Simulation summary

compound; space group; theory; electron band mass [m₀]
triclinic C₁₆H₁₄N₄NiO₆S₄; P1̄; r2SCAN+rVV10; 3.70
C5H5NICl; P-1; r2SCAN+rVV10; 4.10
CeRuH6; R-3m; r2SCAN meta-GGA; 18.00
triclinic KPuO₂(AsO₄); P1̄; r2SCAN meta-GGA; 12.00
rhombohedral Tl₂PbP₂O₇; R32; r2SCAN meta-GGA; 0.67
trigonal BiCr(PO₄)₂; P3̄m1; r2SCAN+U; 3.30
monoclinic LaMnO₄; P2₁/c; r2SCAN+U; 4.20
KPu(AsO4)2; C2/m; r2SCAN meta-GGA; 25.00
BiIBr4; C2/c; r2SCAN+rVV10; 1.30
monoclinic Ba₂LaNpS₆; P2₁/c; r2SCAN+rVV10; 47.00
rhombohedral Mg₃MoH₆; R3̄; r2SCAN meta-GGA; 0.88
monoclinic GaCrSe₃; P2₁/m; r2SCAN+rVV10; 1.90
monoclinic magnesium dimolybdate; P2₁/c; r2SCAN meta-GGA; 3.40
monoclinic KUTiO₅; C2/c; r2SCAN+U; 4.30
YAgO2; P63/mmc; r2SCAN meta-GGA; 0.65
orthorhombic La₃BSe₆; Cmc2₁; r2SCAN+rVV10; 1.10
monoclinic FeU₂S₅; C2/c; r2SCAN meta-GGA; 17.00
monoclinic Sr₂PdUO₆; C2/m; r2SCAN meta-GGA; 2.40
rhombohedral K₂SrSnCl₆; R3; r2SCAN+rVV10; 2.30
Na3Li3MnCl8; R-3m; r2SCAN+U; 18.00
orthorhombic Sr₂ZnSb₂; Cmc2₁; r2SCAN+rVV10; 0.30
orthorhombic Cs₂Cu(CO₃)₂; Fdd2; r2SCAN meta-GGA; 10.00
triclinic SiOCl₂; P1̄; r2SCAN+rVV10; 0.55
monoclinic CsHgVBr₆; C2; r2SCAN+U+rVV10; 15.00
cubic SnP₂H₈Br₆; Fm3̄m; r2SCAN+rVV10; 0.39
monoclinic Ag₂UO₂(PO₄)₂; C2/m; r2SCAN meta-GGA; 4.50
Co3InSnS2; R-3m; r2SCAN meta-GGA; 2.20
KAg2Br3; Pmmn; r2SCAN+rVV10; 0.32
Pb2CrTaO6; Fm-3m; r2SCAN+U; 0.32
rhombohedral ordered Mg₀.₅Hg₀.₅Te; R3m; r2SCAN+rVV10; 0.07
La3AsO7; Cmcm; r2SCAN meta-GGA; 0.80
monoclinic potassium orthogermanate; P2₁/c; r2SCAN meta-GGA; 0.46